Simulation summary

cubic indium oxide, Sn substituting for In (SnIn), In(S6) site, q = +1, without phonon-carrier scattering, n_def = 1e20 cm⁻³ | r2SCAN + T-matrix and Boltzmann transport (remark: this method missed its lab check on dopants that give free carriers) | lattice thermal conductivity κL at room temperature in the mass-only approximation for defect scattering 13.4 W/(m K)
clean ruthenium (0001) surface, reaction Ru(tmm)(CO)3 → C7H5O3Ru* + H* (by C-H scission; Ru(tmm)(CO)3 = tricarbonyl(trimethylenemethane)ruthenium) at a full inhibitor layer of ethanethiol (bound by EtSH → C2H5S* + ½ H2; 6.3 per nm²), 1.57 nm² periodic slab, gas held at 10 Pa | transition-state theory on r2SCAN+rVV10 (remark: not checked against measurements; a higher saddle may lie on the way; the inhibitors move aside, over an unknown barrier; with estimated vibrations) | Arrhenius activation energy at 250 °C, relative to the adsorbed state 2.87 eV | log10 of the pre-exponential factor for the reaction from the adsorbed state in s⁻¹ at 250 °C 12.5 | log k (base 10, k in s⁻¹) for the surface reaction from the adsorbed state at 250 °C -15.2 | log10 of the reverse rate constant in s⁻¹ at 250 °C 5.5 | log10 of the probability of reaction per gas-surface collision at 250 °C -29.7
Si dangling bond with two Ge back bonds and one Si back bond near the interface between a HfO2/SiO2 stack and Si0.75Ge0.25(001) strained to the Si lattice constant, 0.6 Å into the Si0.75Ge0.25 from interface 4, the lower (001) face of Si0.75Ge0.25 against SiO2, total charge 0, reaction: Si• + H2O → Si-OH + H | DFT-HSE06 (remark: one path at one site in one model; the released atom ends up bonded, not free; may include a change elsewhere in the stack; not checked against measurements) | ΔEIS vs. DB⁰ + H2O(g) 0.18 eV | saddle-point energy relative to the neutral dangling bond and H2O at infinite separation 1.43 eV | final-state energy relative to the isolated neutral dangling bond and gas-phase H2O 0.14 eV
lateral Mn diffusion within the coincidence-lattice interface of Cu(111) on Ti-terminated TiN(111), 4:3 surface unit cells, twist angle 30°, in-plane strain in TiN of -2.4% and -2.4% | DFT-PBEsol (remark: the same calculation in r2SCAN missed its lab check; an idealized interface; may depend on the cell's width) | minimum activation energy over directions, referenced to bulk diffusion -0.29 eV | segregation-corrected activation energy difference, Qgb + E_seg − Q_bulk (easiest direction) -0.37 eV
HfZrO4 (Pc), Fe on Hf's site, polar orthorhombic phase, Hf and Zr in alternate (001) planes, charge -1, spin 5/2, about C1 symmetry, nucleus: O with 2 Zr at 2.10 to 2.23 Å, 1 Fe at 2.17 Å and 1 Hf at 2.24 Å, 2.17 Å from the atom with the most spin | PBEsol on HSE06 geometries | a_iso(¹⁷O) -8.68 MHz | ¹⁷O anisotropic HFCC A_aniso (A∥ = A_iso + 2A_aniso) -2.97 MHz | ¹⁷O quadrupolar coupling constant CQ -1.68 MHz | net spin within the atom's Voronoi cell 0.109 electrons
bare InP(001)(2×4) mixed-dimer surface, neutral Al atom on In's site, surface cell area 2.77 nm² | ωB97M-V//r2SCAN+rVV10 (remark: r2SCAN+rVV10 missed its lab check) | surface segregation energy from the 6th atomic layer, negative if favorable 0.95 eV | segregation energy from the sixth atomic layer to the second atomic layer (a fourfold site next to one cation) (negative if favourable) 0.30 eV | segregation energy from the sixth atomic layer to the second atomic layer (a fourfold site next to two cations) (negative if favourable) 0.71 eV | segregation energy from the sixth atomic layer to the second atomic layer (a threefold site next to one cation) (negative if favourable) 0.70 eV | E_seg(6→4), negative = favourable -0.08 eV
amorphous Ga-Zn oxide (Ga:Zn = 1:5), Zn atom (bonded to 3 O; 3.43 Å from the defect) at interstitial H (charge -1; as H on metal; nearest metals Zn at 1.7 Å, Zn at 1.8 Å, Zn at 2.6 Å, Zn at 3.3 Å and Zn at 3.3 Å) | LAK on r2SCAN geometries (remark: such values missed their lab check; a learned potential made the glass; usually not the lowest form at this charge) | QCC C_Q for Zn-67 59.7 MHz
P21/c-phase Hf0.5Zr0.5O2 with 6.25% of the cation sites taken by La and 3.12% of the anion sites taken by F, zero stress, one Hf15Zr15La2O62F2 special quasirandom structure (SQS) | DFT-PBEsol | ⟨ε^S⟩, static relative permittivity 20.1 | ε_min^S (static, smallest principal value) 16.8 | intermediate principal component of the static permittivity tensor (clamped) 20.7 | largest principal static relative permittivity ε^S 22.9
BCl3 + HN(CH3)2 → BCl2N(CH3)2 + HCl (gas-phase protonolysis) | ωB97X-D3(BJ) | r(B–Cl) of the reacting bond in the first reactant 1.74 angstrom | MBO of the reacting B–Cl bond in reactant 1 1.33 | Hirshfeld partial charge on the B atom of the first reactant 0.16 e | d(H–N) of the reacting bond in the second reactant 1.01 angstrom | Mayer bond order of the reacting H-N bond in the second reactant 0.98
reaction Ir(acac)(CO)2* + O* → Ir(acac)(CO)* + CO2* on Ir(111), acac: acetylacetonate | rev-vdW-DF2 (remark: this method missed its lab check; the saddle is only one stage's, and another may be higher; DFT didn't follow the whole path) | barrier height from the separately adsorbed reactants 1.52 eV
anatase TiO2 with 1 Sn for Ti in 8 formula units, (101) film at 0% biaxial strain, space group P-42m, the ideal anatase cell's axes, single domain at 0 K and fixed strain | r2SCAN+rVV10 with PBEsol's Born charges and ε∞ (remark: this method missed its lab check; r2SCAN+rVV10 missed a lab check of how strain shifts anatase's soft mode) | P_ind normal to the film (E = 1 MV/cm, softer sense) 4.44 μC/cm² | out-of-plane Wst at 1 MV/cm (softer field polarity) 2.22 J/cm³
ionizing collision of an electron with a free AsOI2 molecule producing AsI2 + O⁺ + 2e | B2GP-PLYP-D3(BJ)//ωB97X-D3(BJ) (remark: not checked against measurements) | thermodynamic energy threshold E_thr at 0 K 17.00 eV
the gas-phase protolysis CoCp(CO)2 + N2H4 → Co(NH2NH)(CO)2 + CpH | ωB97X-D3(BJ) | r(Co–C) of the reacting bond in the first reactant 2.06 angstrom | MBO of the reacting Co–C bond in reactant 1 2.08 | Hirshfeld partial charge on the Co atom of the first reactant 0.00 e | d(H–N) of the reacting bond in the second reactant 1.02 angstrom | Mayer bond order of the reacting H-N bond in the second reactant 0.99
gas-phase reaction Al(CH3)3 + Si(OH)3(Si(OH)3) → Al(Si(OH)3)(CH3)2 + Si(OH)3(CH3), second reactant: a molecular model of an oxygen vacancy, which is an Si-Si bond; surface modeled: silica | ωB97X-D3(BJ) | r(Al–C) of the reacting bond in the first reactant 1.96 angstrom | MBO of the reacting Al–C bond in reactant 1 1.05 | Hirshfeld partial charge on the Al atom of the first reactant 0.59 e | reacting Si–Si bond distance in reactant 2 2.32 angstrom | MBO of the reacting Si–Si bond in reactant 2 0.88 | Hirshfeld charge q(Si) at the reaction centre of the second reactant 0.42 e
AbA BcB CbC BcB polytype of 4-layer MoS2, sites labeled bottom to top, uppercase for anions and lowercase for cations | rev-vdW-DF2 (remark: not checked against measurements) | lattice parameter fixed to that of the isolated monolayer 3.163 angstrom | areal binding energy per interlayer interface 22.73 meV/Å² | out-of-plane potential difference (top minus bottom, in vacuum) -63.1 mV | 2D polarization Pz (+z upward, normal to the layers) -0.559 pC/m
orthorhombic HfO2(100) on amorphous Al2O3, O atom (bonded to 2 Al at 1.87 to 1.92 Å and 2 Hf at 2.17 to 2.21 Å; 0.4 Å into the orthorhombic HfO2 from the interface) in a stack | HSE06 ΔSCF (remark: atoms' shifts narrowly missed their lab check; one small model of the interface) | O 1s core-level shift relative to the mean binding energy inside orthorhombic HfO2 0.61 eV
the gas-phase reaction BH2OCH(CH2N(CH3)2)(CH3) → BH2OCHCH2N(CH3)2 + CH3 | CCSD(T)//PBE0-D3(BJ) (remark: not checked against measurements) | reaction enthalpy ΔrH at T = 298 K 346.9 kJ mol⁻¹
OH/H-terminated Ge(100)-(2×1) (one of each per dimer, all OH on the same side of the dimer row), O atom (in ClMoO2; bonded to Mo; one of 2 alike) of the adsorbed product of the step O-H* + MoO2Cl2 → O-MoO2Cl* + HCl, surface coverage 0.78 nm⁻² | HSE06 ΔSCF on r2SCAN+rVV10 geometries (remark: not checked against measurements; the product may have lower forms; less sure, as electrons probably drifted into a level that the hole pulls down) | O 1s core-level shift with respect to Mo-bound O in gaseous MoO2Cl2 -3.11 eV
zb-Al0.75Sc0.25N supercell whose cation sublattice is 4.17% beryllium and whose anion sublattice is 4.17% oxygen, zero stress, one Al34Sc12Be2N46O2 special quasirandom structure (SQS) | DFT-PBEsol (remark: not checked against measurements) | a-axis lattice constant 4.481 angstrom
gaseous TaOI, name: iodooxotantalum | CCSD(T)//ωB97X-D3(BJ) (remark: not checked against measurements; probably a little low, as the bonds to iodine come out too short) | anion vertical detachment energy 2.06 eV
P42/nmc ZrO2 containing 6.25 cation% Ge and non-compensating O vacancies on 3.12% of the O sublattice, zero stress, one Zr30Ge2O62 special quasirandom structure (SQS) | HSE06 on r2SCAN+rVV10 geometries (remark: the same calculation in r2SCAN+rVV10 missed its lab check) | energy difference from the polar Pca2_1 phase, E − E(Pca2_1) -5.9 meV per formula unit
substitutional Ru on the Zr site in amorphous Ru50Zr50, averaged over sites | DFT-r2SCAN (remark: a learned potential made the glass) | electrons lost by Ru according to Bader charge analysis -0.59 e | V_Bader(Ru) 19.4 Å^3 | magnetic moment of Ru 0.0 μ_B | NN distance around Ru 2.56 angstrom
reactant-side complex on the gas-phase pathway from WCl5 + Si(OCH3)(OSiH3)3 to W(OSi(OSiH3)3)Cl4 + CH3Cl, doublet; second reactant: a molecular model of a methoxy group; surface modeled: silica | r2SCAN-D4//ωB97X-D3(BJ) (remark: not checked against measurements; strong spin-orbit coupling is left out) | relative enthalpy ΔH at 298 K (isolated reactants taken as zero) -68.4 kJ mol⁻¹
two-atom system of uncharged Kr and Pd in free space, lowest-energy state found, classical scattering from the repulsive branch, as a function of c.m. collision energy | scalar-relativistic CCSD(T) (remark: not checked against measurements) | elastic momentum-transfer cross section Qm at 100 eV 4.63 Å² | elastic momentum-transfer cross section Qm at 300 eV 3.00 Å² | elastic momentum-transfer cross section Qm at 1000 eV 1.69 Å² | elastic momentum-transfer cross section Qm at 3000 eV 0.881 Å²